Lu2MoO6(110) surface (C2/c) by band alignment (HSE06, as a correction to r²SCAN) (remark: about 1.5 eV more on a face of like energy) -> CBO with respect to cubic SiC (HSE06) -1.25 eV, minimum band offset relative to cubic SiC at the most stable surface (HSE06) -1.25 eV
Co3Al2B2 (Cmmm) by r²SCAN+rVV10 -> E_f -0.35 eV per atom
Cu3Au-type PtCu3(111) surface by the study of adsorption in BEEF-vdW (on RPBE's structures) -> σ_BEEF-vdW(ΔE_ads(S)) 0.21 eV
FePd2Pt2 (I4/mmm) by r²SCAN -> incompressibility 210 GPa